Calculated properties

TASK on r²SCAN geometries gives GaSb (F-43m) with 6.25% of the Sb atoms replaced by Si (1.1×10²¹ cm⁻³) (periodic array of neutral dopants, at the undoped r2SCAN+rVV10 lattice, no spin-orbit coupling) (remark: the same calculation in HSE06 missed its lab check) a blue shift of the absorption edge of 0.746 eV, a hole effective mass from the plasma frequency of 0.338 m₀ and an unscreened plasma energy ħω_p of 2.12 eV. TASK on r²SCAN geometries predicts that the F-43m ZnSe host with bromine incorporated at 1.56% of the selenium lattice positions (3.4×10²⁰ cm⁻³) (periodic array of neutral dopants, at the undoped r2SCAN lattice, no spin-orbit coupling) (remark: the same calculation in HSE06 missed its lab check) has an optical band gap widening of the undoped host with the same number of electrons in the rigid-band model of 0.845 eV, an electron effective mass from the plasma frequency (undoped host, rigid bands, same n) of 0.321 m₀ and an unscreened plasma energy of the undoped host in the rigid-band approximation at the same electron concentration of 1.22 eV.